First-principles data

Na4PtO4 in C2/m was studied in DFT (r2SCAN), where its ρ_calc equals 4.98 g/cm3, its decomposition energy (negative if stable) equals 70 meV per atom and its crystal binding energy relative to isolated atoms equals 3.64 eV per atom.

Within r2SCAN with spin-orbit coupling in second variation, rhombohedral FeInO₃ in R3m is found to have a r2SCAN orbital moment on the atom with the largest magnetic moment of 0.013 μ_B.

tetragonal MnCoNi₂ in I4/mmm was studied in DFT (r2SCAN), where its ρ_calc equals 8.44 g/cm3, its decomposition energy (negative if stable) equals 81 meV per atom, its crystal binding energy relative to isolated atoms equals 4.41 eV per atom and its density of states at the Fermi energy equals 0.66 per eV per atom.

AgPbF8 in P2/m was studied in DFT (r2SCAN), where its net magnetic moment μ equals 0.00 Bohr magnetons per atom.

Within r2SCANh, Ca2RuH4 in P42/mnm is found to have a calculated band gap of 1.84 eV.

Within DFT (r2SCAN), Fe8N7 in F-43m is found to have an E_f of -0.02 eV per atom.

cubic FeBe₄Si in F-43m was studied in DFT-PBE, where its bulk modulus equals 175 GPa.

Within r2SCAN+U, monoclinic FeO in P2 is found to have a decomposition energy (negative if stable) of 19 meV per atom.